Computed values

H-passivated Ge(100)-(2×1), each dimer atom bonded to one H, reaction Ge-H* + Hf(NMe2)4 → Ge-Hf(NMe2)3* + HNMe2 (ligand exchange on a hydrogen-ended surface), 1.28 nm² cell by transition-state theory on r2SCAN+rVV10 (remark: not checked against measurements) → log k (base 10, s⁻¹) referenced to the adsorbed state, T = 100 °C 9.3, log k (base 10, s⁻¹) referenced to the adsorbed state, T = 200 °C 10.0, log k (base 10, s⁻¹) referenced to the adsorbed state, T = 300 °C 10.5, log k (base 10, s⁻¹) referenced to the adsorbed state, T = 400 °C 10.8
otherwise clean pseudomorphic Si0.5Ge0.5(001)-2×1 on Si (−2.0% in-plane strain), reaction SiCl2* → SiCl* + Cl* (decomposition of an adsorbed fragment; the group's Cl moves to a surface Ge atom that is bonded to its site) bridging neighbouring atoms of two dimers in one row (Si and Si), 2.36 nm² cell by transition-state theory on HSE06-D3(BJ)//r2SCAN+rVV10 (remark: r2SCAN+rVV10 missed its lab check on barriers; one random arrangement of the alloy; the reference surface relaxed to a lower form) → common logarithm of the reaction rate constant over the barrier (s⁻¹) at T = 400 °C 7.1, common logarithm of the reaction rate constant over the barrier (s⁻¹) at T = 600 °C 8.3, common logarithm of the reaction rate constant over the barrier (s⁻¹) at T = 800 °C 9.2, common logarithm of the reaction rate constant over the barrier (s⁻¹) at T = 1000 °C 9.7
OH-terminated a-HfO2, 6.7 OH/nm², etch step HF(g) → F (on 1 Hf) + H (on 1 O) (HF splitting its H-F bond, starting over Hf and O), 1.19 nm² cell by transition-state theory on RPBE//r2SCAN+rVV10 (remark: not checked against measurements; one patch of a glass that a learned potential made) → common logarithm of the elementary-step rate constant in s⁻¹ at 25 °C, referenced to the adsorbed state 4.9, common logarithm of the elementary-step rate constant in s⁻¹ at 250 °C, referenced to the adsorbed state 8.0, common logarithm of the elementary-step rate constant in s⁻¹ at 600 °C, referenced to the adsorbed state 9.7
α-cristobalite SiO2(101) with single silanols (one OH per surface Si) at 4.9 per nm², reaction O-WCl4* + AlHMe2 → O-WHCl3* + AlMe2Cl (ligand swap with a co-reactant; following O-H* + WCl5 → O-WCl4* + HCl; the grafted W is bonded to one O and one OH of the surface), 1.63 nm² cell by transition-state theory on RPBE//r2SCAN+rVV10 (remark: not checked against measurements; the products lie above the transition state) → log k (base 10, s⁻¹) referenced to the adsorbed state, T = 100 °C 8.6, log k (base 10, s⁻¹) referenced to the adsorbed state, T = 200 °C 9.4, log k (base 10, s⁻¹) referenced to the adsorbed state, T = 300 °C 9.9, log k (base 10, s⁻¹) referenced to the adsorbed state, T = 400 °C 10.2
NH2/NH-terminated β-Si3N4(0001) (6.0 NH2 nm⁻², 6.0 NH nm⁻²), reaction N-H* + N-SiCl3* → (N)2SiCl2* + HCl (later ligand exchange; following N-H* + SiCl4 → N-SiCl3* + HCl; the grafted Si is bonded to one NH of the surface), 1.50 nm² cell by transition-state theory on ωB97M-V//r2SCAN+rVV10 with a CCSD(T) cluster correction (remark: r2SCAN+rVV10 missed its lab check on barriers) → common logarithm of the reaction rate constant over the barrier (s⁻¹) at T = 100 °C -16.0, common logarithm of the reaction rate constant over the barrier (s⁻¹) at T = 200 °C -10.1, common logarithm of the reaction rate constant over the barrier (s⁻¹) at T = 300 °C -6.3, common logarithm of the reaction rate constant over the barrier (s⁻¹) at T = 400 °C -3.6
clean Si(001)-2×1 with rebonded SB steps, reaction PH3(g) → PH2* + H* (dissociative adsorption) at the two atoms of the upper terrace's last dimer (bare Si and bare Si), 4.73 nm² cell by transition-state theory on rev-vdW-DF2//r2SCAN+rVV10 (remark: r2SCAN+rVV10 missed its lab check on barriers; a bare dimer is flat rather than buckled in some state; the steps were kept buckled, though a level form with spins is lower in some methods) → log k (base 10, s⁻¹) referenced to the adsorbed state, T = 800 °C 9.1, log k (base 10, s⁻¹) referenced to the adsorbed state, T = 1000 °C 9.6
clean Si0.75Ge0.25(001)-2×1, strained to the lattice of Si (−1.0%), reaction Si2H6(g) → Si2H5* + H* (dissociative adsorption) at the two atoms of one dimer (bare Ge and bare Ge), 2.36 nm² cell by transition-state theory on HSE06-D3(BJ)//r2SCAN+rVV10 (remark: r2SCAN+rVV10 missed its lab check on barriers; one random arrangement of the alloy) → log k (base 10, s⁻¹) referenced to the adsorbed state, T = 800 °C 9.2, log k (base 10, s⁻¹) referenced to the adsorbed state, T = 1000 °C 9.6
H-covered Al0.25Ga0.75N(000-1), reaction Mg(C5H5)2(g) + H* → MgC5H5* + C5H6(g) (exchange with a surface group; the molecule's C atom bonds to the surface group's H atom, and the rest of the molecule stays on the surface) at a surface N atom, H on three top atoms in four, 1.04 nm² cell by transition-state theory on ωB97M-V//r2SCAN+rVV10 (remark: not checked against measurements; crowded by its periodic images; one random arrangement of the alloy) → log₁₀ of the first-order rate constant for crossing the barrier from an intermediate, in s⁻¹, at 700 °C 4.6, log₁₀ of the first-order rate constant for crossing the barrier from an intermediate, in s⁻¹, at 900 °C 6.0, log₁₀ of the first-order rate constant for crossing the barrier from an intermediate, in s⁻¹, at 1100 °C 6.9
otherwise H-terminated 4H-SiC(0001) with bilayer steps, reaction PH2* → PH* + H* (decomposition of an adsorbed fragment; the group's H moves to a surface C atom that is two bonds from its site) at two neighbouring atoms of a step's edge (C-PH2 and bare C), 2.62 nm² cell by transition-state theory on r2SCAN+rVV10 (remark: this method missed its lab check on barriers) → log10[k(1100 °C)/s⁻¹], starting from the first state of the path 11.1, log10[k(1350 °C)/s⁻¹], starting from the first state of the path 11.4, log10[k(1600 °C)/s⁻¹], starting from the first state of the path 11.7
Ge(110) surface with its remaining dangling bonds terminated by H, reaction Cl* + H* → HCl(g) (recombinative desorption) at two bonded surface atoms (Ge-Cl and Sn-H), 1.36 nm² cell by transition-state theory on rev-vdW-DF2//r2SCAN+rVV10 (remark: r2SCAN+rVV10 missed its lab check on barriers) → common logarithm of the reaction rate constant over the barrier (s⁻¹) at T = 300 °C 0.5, common logarithm of the reaction rate constant over the barrier (s⁻¹) at T = 400 °C 2.4, common logarithm of the reaction rate constant over the barrier (s⁻¹) at T = 500 °C 3.8
fluorinated wurtzite ZnO(10-10), with 11.9 F per nm², ligand transfer F* + Hacac → acac* + HF, which hands acac to a top Zn atom (originally bonded to 4 F and 1 O), 1.34 nm² cell by transition-state theory on rev-vdW-DF2//r2SCAN+rVV10 (remark: r2SCAN+rVV10 missed its lab check on barriers; a higher saddle may lie on the way; the products lie above the transition state; the surface is metastable, as it has a lower form) → common logarithm of the elementary-step rate constant in s⁻¹ at 150 °C, referenced to the adsorbed state 6.1, common logarithm of the elementary-step rate constant in s⁻¹ at 250 °C, referenced to the adsorbed state 7.3, common logarithm of the elementary-step rate constant in s⁻¹ at 350 °C, referenced to the adsorbed state 8.1
clean Si(001)-(2×1) surface with a nearby Sn atom in the nearest equivalent top site without a bond to the reaction site, reaction Si2H6(g) → Si2H5* + H* (dissociative adsorption) at the two atoms of one dimer (bare Si and bare Si), 2.36 nm² cell by transition-state theory on HSE06-D3(BJ)//r2SCAN+rVV10 (remark: r2SCAN+rVV10 missed its lab check on barriers) → log k (base 10, s⁻¹) referenced to the adsorbed state, T = 1000 °C 10.6
GaN(0001) 2×2 (N adatoms, H-covered), reaction B(C2H5)3(g) + H* → B(C2H5)2* + C2H6(g) (exchange with a surface group; the molecule's C atom bonds to the surface group's H atom, and the rest of the molecule stays on the surface) at a surface N adatom, 1.05 nm² cell by transition-state theory on RPBE//r2SCAN+rVV10 (remark: not checked against measurements; a higher saddle may lie on the way) → log₁₀ of the first-order rate constant for crossing the barrier from an intermediate, in s⁻¹, at 700 °C 6.0, log₁₀ of the first-order rate constant for crossing the barrier from an intermediate, in s⁻¹, at 900 °C 7.2, log₁₀ of the first-order rate constant for crossing the barrier from an intermediate, in s⁻¹, at 1100 °C 8.1
otherwise clean (2×1)-Si(001) with a lone P atom right below the active site, reaction BH2* → BH* + H* (decomposition of an adsorbed fragment; the group's H moves to a surface Si atom that is three or more bonds from its site, and its B atom bonds to a surface Si atom that is two bonds from its site) at the two atoms of one dimer (Si-BH2 and Si-H), 2.36 nm² cell by transition-state theory on r2SCAN+rVV10 (remark: this method missed its lab check on barriers; its electronic state is in doubt; the surface rearranged as it relaxed) → common logarithm of the reaction rate constant over the barrier (s⁻¹) at T = 400 °C 4.2, common logarithm of the reaction rate constant over the barrier (s⁻¹) at T = 600 °C 6.2, common logarithm of the reaction rate constant over the barrier (s⁻¹) at T = 800 °C 7.5, common logarithm of the reaction rate constant over the barrier (s⁻¹) at T = 1000 °C 8.4
uncovered W(110) surface, reaction aniline → NHPh* + H* (dissociative adsorption), 1.13 nm² cell by transition-state theory on RPBE//r2SCAN+rVV10 (remark: r2SCAN+rVV10 missed its lab check on barriers) → log k (base 10, s⁻¹) referenced to the adsorbed state, T = 100 °C 4.1, log k (base 10, s⁻¹) referenced to the adsorbed state, T = 200 °C 6.0, log k (base 10, s⁻¹) referenced to the adsorbed state, T = 300 °C 7.3, log k (base 10, s⁻¹) referenced to the adsorbed state, T = 400 °C 8.2
amorphous Al2O3 with 7.2 F per nm², etch step *AlF2 + *O + HF(g) + HF(g) → *AlF2-F + *O-H + HF(g) (HF splitting its H-F bond over AlF2 and O, with a second HF as the proton's relay), at a site with one Al that starts bonded to F at 1.65, F at 1.72, O at 1.79 and O at 1.82 Å, 1.11 nm² cell by transition-state theory on rev-vdW-DF2//r2SCAN+rVV10 (remark: not checked against measurements; a higher saddle may lie on the way; a lower path may exist; one patch of a glass that a learned potential made; one site of one small amorphous model; the barrier may be largely the molecule's release from another site; the products lie above the transition state; the surface is metastable, as it has a lower form) → decadic logarithm of the barrier-crossing rate constant in s⁻¹ from the adsorbed state at 25 °C -4.4, decadic logarithm of the barrier-crossing rate constant in s⁻¹ from the adsorbed state at 250 °C 3.2, decadic logarithm of the barrier-crossing rate constant in s⁻¹ from the adsorbed state at 600 °C 7.3